Calculated properties

At the r²SCAN+SOC level, an iodine dopant on a tellurium site (I_Te) in tetragonal Nb5Te4 (space group #87) (1 in 12) (remark: doubtful: it includes the strain energy of another functional's geometry) shows a ΔE_sub of 0.3 eV. At the DFT (PBEsol) level, La substituting for Ba (10-fold site) in Ba3VO5 (space group I4/mcm) (1 in 12) shows a ΔE_sub of 0.3 eV. At the rMS-RPBEl level, a substitutional germanium atom (Ge_C) in rhombohedral graphite (C) (1 in 50) (remark: doubtful: it includes the strain energy of another functional's geometry) shows a ΔE_sub of 5.2 eV. According to DFT (PBEsol), a copper dopant on a ruthenium site (Cu_Ru) in monoclinic Ru2GaB (space group #15) (1 in 12) has a ΔE_sub of 1.2 eV. At the MACE-MPA-0 (machine-learned potential) level, a germanium dopant on a boron site (Ge_B) in cubic AlB3N4 (space group #215) (1 in 12) shows a ΔE_sub of 3.6 eV. According to DFT (LDA), a gold dopant on an iridium site (Au_Ir) (next to 4 Ir, 6 Ta and 2 W) in orthorhombic Ta3WIr4 (space group #47) (1 in 16) (remark: doubtful: it includes the strain energy of another functional's geometry) has a ΔE_sub of 1.1 eV. At the DFT (PBEsol) level, a chlorine dopant on an oxygen site (Cl_O) in tetragonal LaLuCu2O2Se2 (space group #99) (1 in 8) shows a ΔE_sub of 4.8 eV. According to PET-MAD-S 1.6 (machine-learned potential), a cadmium dopant on an aluminum site (Cd_Al) (6-fold site) in monoclinic Sr2CaAg2Al7 (space group #12) (1 in 21) has a ΔE_sub of 0.0 eV. At the DFT (r2SCAN) level, a chlorine dopant on a tellurium site (Cl_Te) in hexagonal Sc3As2Te (space group #194) (1 in 8) shows a ΔE_sub of -0.1 eV. At the DFT (r2SCAN) level, an antimony dopant on a bismuth site (Sb_Bi) in tetragonal Ba2Au7Bi (space group #115) (1 in 4) shows a ΔE_sub of -0.2 eV. At the DFT (PBEsol) level, In substituting for Si (5-fold site) in SrCuSi3 (space group I4mm) (1 in 27) shows a ΔE_sub of 0.6 eV. At the hybrid DFT (HSE06) level, Al substituting for Sn in TiSn3S7Se (space group R3m) (1 in 6) (remark: doubtful: it includes the strain energy of another functional's geometry) shows a ΔE_sub of -0.6 eV. According to hybrid DFT (HSE06), a manganese dopant on a titanium site (Mn_Ti) (site 2 of 3) in monoclinic Ti5Ru6Zn (space group #12) (1 in 10) (remark: doubtful: it includes the strain energy of another functional's geometry) has a ΔE_sub of 2.2 eV. At the DFT (LDA) level, a barium dopant on a cesium site (Ba_Cs) in monoclinic Cs2Ge3Te5 (space group #12) (1 in 6) shows a ΔE_sub of -1.2 eV. At the DFT (PBEsol) level, a rhenium dopant on a copper site (Re_Cu) in orthorhombic MgCu2SiS4 (space group #31) (1 in 8) shows a ΔE_sub of 4.6 eV. According to BEEF-vdW, As substituting for Si in MgLaPdSi2 (space group I-4m2) (1 in 10) (remark: doubtful: it includes the strain energy of another functional's geometry) has a ΔE_sub of -0.4 eV.